Calculated properties

- V₆Pd₂CuAu (space group Amm2, #38), -3% uniaxial strain parallel to [001]: vdW-DF3-opt2 density of states N(E) averaged over approximately EF ± 0.2 eV 0.867 states/eV per atom, strain energy per atom 3.123 meV per atom, σ_uniaxial (tensile > 0) -2.618 GPa
- CaAg₂Ge₂ (space group I4/mmm, #139), +1% uniaxial strain parallel to [110]: revTPSS density of states N(E) averaged over approximately EF ± 0.2 eV 0.293 states/eV per atom
- PdNiTe₄ (space group P2/m, #10): OFR2 density of states N(E) averaged over approximately EF ± 0.2 eV 0.487 states/eV per atom
- D022 TaNi3 (space group I4/mmm), +2.4% biaxial strain in the (100) plane: HSE06 density of states N(E) averaged over approximately EF ± 0.2 eV 0.258 states/eV per atom, average vF 6.324 10⁵ m/s, strain energy per atom 11.93 meV per atom, mean in-plane stress (negative in compression) 6.217 GPa
- La₃Sb₂S (space group P3̄m1, #164): r2SCAN density of states N(E) averaged over approximately EF ± 0.2 eV 0.362 states/eV per atom, intraband plasma frequency ωp (isotropic average) 2.857 eV, Drude ħω_p (ab-plane component) 3.118 eV, c-axis Drude plasma frequency 2.246 eV, ρ0λ averaged over transport directions 32.40 10⁻¹⁶ Ω m², ρ0λ within the basal plane 27.44 10⁻¹⁶ Ω m²
- Y2GaAg (space group Fm-3m): r2SCAN+SOC density of states N(E) averaged over approximately EF ± 0.2 eV 0.605 states/eV per atom, average vF 3.292 10⁵ m/s
- eta-Hf3N2 (space group R-3m), at 4.5 GPa: PBEsol density of states N(E) averaged over approximately EF ± 0.2 eV 0.344 states/eV per atom
- Nb₃Ru (space group Fm3̄m, #225), at 15 GPa: HISS density of states N(E) averaged over approximately EF ± 0.2 eV 0.434 states/eV per atom, average vF 6.652 10⁵ m/s
- Ga₃AsSb₂ (space group P3m1, #156), at 2 GPa: r2SCAN density of states N(E) averaged over approximately EF ± 0.2 eV 0.018 states/eV per atom
- Ru₂GaP (space group P4/mmm, #123): PBEsol density of states N(E) averaged over approximately EF ± 0.2 eV 0.200 states/eV per atom, average vF 7.743 10⁵ m/s, GH 98.74 GPa, Young's modulus (Voigt–Reuss–Hill average) 261.9 GPa, C11 496.6 GPa, C12 123.5 GPa
- Hf₂Cr₃Mn (space group R3̄m, #166), +1.2% uniaxial strain parallel to [112̄0]: HSE06 density of states N(E) averaged over approximately EF ± 0.2 eV 0.402 states/eV per atom, strain energy per atom 0.673 meV per atom, σ_uniaxial (tensile > 0) 1.557 GPa
- BaAlGaSn₂ (space group I4̄m2, #119): LDA density of states N(E) averaged over approximately EF ± 0.2 eV 0.438 states/eV per atom